GGA-PBEsol gives PdPtAs₄ [No. 2] (m/n superlattice, m = 1, n = 1) a Pt–neighbour distance averaged over the 4 closest atoms of 2.425 angstrom.